Calculated properties

r²SCAN+SOC gives the (010) surface of HfTi2NbN4 in C2/m (7.6 Å thick film) a density of states within about 0.2 eV of the Fermi energy of 0.548 states/eV per atom. LDA predicts that ordered NiP0.5As0.5 in P-6m2 has a density of states within about 0.2 eV of the Fermi energy of 0.499 states/eV per atom and an average band velocity magnitude at EF of 5.596 10⁵ m/s. PBE predicts that the (11-20) surface of CoAg in P-6m2 (4.1 Å film) has a density of states within about 0.2 eV of the Fermi energy of 0.983 states/eV per atom, a spin polarisation near the Fermi level of -62.45 % and a largest local spin magnetic moment μ_spin of 1.926 μ_B. r²SCAN+D3(BJ) gives ordered Sn0.5Ge0.5 in P6_3mc a density of states within about 0.2 eV of the Fermi energy of 0.017 states/eV per atom. PBE predicts that a (100) thin film of PdNiGe2 (~9 Å thick, indexed on the ordered crystal's axes, outermost Ni replaced by Ir) has a density of states within about 0.2 eV of the Fermi energy of 0.534 states/eV per atom. PBE gives a (110) thin film of IrAl (roughly 11 Å in thickness, outermost Al sites occupied by Pt) (remark: doubtful) a density of states within about 0.2 eV of the Fermi energy of 0.544 states/eV per atom. LDA gives a 2D form of CdI2-type FeBr2 (5-layer slab) a density of states within about 0.2 eV of the Fermi energy of 0.872 states/eV per atom, a spin polarisation near the Fermi level of -99.98 % and a largest local spin magnetic moment μ_spin of 3.411 μ_B. PBEsol gives the (11-20) surface of WC-type VN in P-6m2 (4.1 Å thick film) a density of states within about 0.2 eV of the Fermi energy of 1.074 states/eV per atom.